Computed values

[GFN1-xTB (tight binding)] trigonal ordered Ga0.5In0.5As (P3m1, trigonal) (remark: without LO-TO splitting): highest-frequency Γ mode without LO–TO splitting = 254 cm^-1
[PBE] hexagonal praseodymium yttrium cobalt silicide (PrYCo2Si2) (P63/mmc, hexagonal): cell volume per atom = 19 Å^3/atom